Simulation summary

crystal, space group, case, theory, remark, result
"monoclinic (P21/c) ZrO2 with La on 12.5% of the cation sites, Si on 6.25% of the cation sites and compensating vacancies on 3.12% of the O sites", -, "stress-free, one quasi-random Zr26La4Si2O62 cell", LDA, not checked against measurements, ⟨ε_∞⟩ 5.04
Chevrel-phase NaMo₆Se₈, -, r2SCAN-optimized geometry, HSE06 + Boltzmann transport with a constant mean free path, not checked against measurements, "transverse orbital magnetoresistance Δρ/ρ at Bλ = 100 T nm (averaged over three axes) 1.4 %; transverse orbital magnetoresistance Δρ/ρ at Bλ = 1000 T nm (averaged over three axes) 28 %; orbital magnetoresistance with field parallel to current (average of three axes, B times mean free path = 100 T nm) 0.74 %; orbital magnetoresistance with field parallel to current (average of three axes, B times mean free path = 1000 T nm) 16 %"
amorphous InGaZnO4 (cooled at 3 K/ps), -, "O atom (neighbours Ga at 1.86 Å (which has 4 O), Ga at 1.89 Å (3 O), Zn at 1.96 Å (4 O); 2.89 Å from the defect) at an O vacancy (charge +1; the missing O was bonded to 1 Ga and 2 Zn; nearest metals Ga at 1.8 Å, Zn at 2.1 Å, Zn at 2.1 Å, Zn at 3.2 Å and Zn at 3.5 Å)", r2SCAN, a learned potential made the glass; this form is never the stable one in HSE06, s-projected atomic spin population (PAW sphere) 0.008 electrons; p contribution to the atom's net spin in its projector augmented-wave (PAW) sphere 0.048 electrons
one N atom replacing one O atom in amorphous In-Ga-Zn oxide (In:Ga:Zn atomic ratio 1:4:1), -, "3-fold O site, pre-defect bonds to Ga of 1.88/1.89/2.00 Å", r2SCAN, "a learned potential made the glass; not checked against measurements, and a related check on crystals missed; the RPA puts such levels lower in energy; one site in one model; may include the glass's own relaxation; includes a lasting rearrangement of the glass", (1+/1−) thermodynamic transition level below the conduction band edge 1.26 eV
cobalt silicide CoSi, "P2₁3, #198", "freestanding 0.59-nm-diameter nanowire oriented along the [111] direction, 20 atoms per unit cell, composition Co₁₀Si₁₀", RPBE on rescaled r2SCAN geometries, this method missed its lab check on elements' work functions, work function 4.32 eV
an extra Hf atom in amorphous Ta2N, -, "relaxed from the largest voids, mean over sites", RPBE on r2SCAN geometries, the same calculation in r2SCAN missed its lab check; a learned potential made the glass; other atoms move most in some hops; the glass settled further at some sites; single hops understate the barrier to diffusion, "lowest single-hop migration barrier 2.22 eV; dissolution energy at the saddle point of the lowest-barrier hop, relative to bulk Hf 1.79 eV"
"O-precovered Ru(0001) (0.25 ML, hcp sites, 2×2)", -, "surface Ru atom (bonded to 9 Ru, and to N of the adsorbate; 1.2 Å below the adsorbate-free surface's top heavy atom) beside intact adsorbed benzotriazole, at a coverage of 0.99/nm²", RPBE ΔSCF on r2SCAN+rVV10 geometries, "its lab check passed, but had no case like this", Ru 3d5/2 core-level binding energy relative to E_F (calibrated against one experimental peak) 279.75 eV; Ru 3d5/2 BE shift from the substrate signal -0.25 eV
α-Al₂O₃, -, "defect pair of an oxygen-site vacancy and fluorine incorporated on the oxygen sublattice, most stable geometry for each charge state", r2SCAN, not checked against measurements, "relaxation volume (charge state -1, electron reservoir at the VBM) 8.6 Å3; relaxation volume for q = -1, E_F at the CBM 0.6 Å3; slope of defect formation energy vs. (001) biaxial tensile strain, charge state -1, Fermi level at VBM -170 meV/%; rate of change of the formation energy with uniaxial-stress tensile strain along [100], q = -1, Fermi energy at the valence band edge, lowest value over orientations -117 meV/%; max. dE_f/dε over orientations (uniaxial stress ∥ [100], tensile ε > 0, q = -1, E_F = E_VBM) -3 meV/%"
HexSH adsorbed on bare Mo(110), -, "coverage 0.89 per nm², reacted: split into C6H13S (on Mo) and H (on Mo), 1 S-H bond opened", rev-vdW-DF2, the same calculation in r2SCAN+rVV10 missed its lab check; other products may be lower, "energy of reactive adsorption from the gas phase, negative for exothermic adsorption -3.68 eV"
β-Si₃N₄, -, "defect pair of a nitrogen-site vacancy and a silicon-on-nitrogen antisite defect, charge state -3, total spin 1/2, N sites with CN = 3 (avg. N–Si 1.74 Å) and CN = 3 (avg. 1.74 Å), point group ≈ C1", HSE06, -, summed spin population Σρ(N) 0.27 electrons; summed spin population Σρ(Si) 0.73 electrons
polar orthorhombic (Pca21) Hf0.5Zr0.5O2 with Ti on 6.25% of the cation sites, -, "(111) film at +3% biaxial strain, one quasi-random Hf15Zr15Ti2O64 cell, uniform polarization reversal through the tetragonal structure", LDA, not checked against measurements, "energy barrier for polarization reversal 28.6 meV per formula unit; energy of the switched state referenced to the as-built state, dopants staying on the same sites 4.6 meV per formula unit; ½ΔP on switching, c-axis component 45.9 μC/cm2"
Si(111) with a single hydrogen atom chemisorbed on each first-layer silicon atom, -, "etch step (*Si)SiHF2 + H2O(g) → *SiH + SiHF2(OH)(g) (H2O breaking the last Si-Si back bond), simulation cell of 1.15 nm²", transition-state theory on HSE06-D3(BJ)//r2SCAN+rVV10 with a CCSD(T) cluster correction, r2SCAN+rVV10 missed its lab check on barriers, "base-10 logarithm of the reaction rate in s⁻¹ per unoccupied site, starting from the gaseous reactant at 1 Torr and 25 °C -19.1; base-10 logarithm of the reaction rate in s⁻¹ per unoccupied site, starting from the gaseous reactant at 1 Torr and 250 °C -10.0; base-10 logarithm of the reaction rate in s⁻¹ per unoccupied site, starting from the gaseous reactant at 1 Torr and 600 °C -5.0; common logarithm of the rate coefficient in s⁻¹ for crossing the barrier from the adsorbed state at 25 °C -12.9; common logarithm of the rate coefficient in s⁻¹ for crossing the barrier from the adsorbed state at 250 °C -2.8"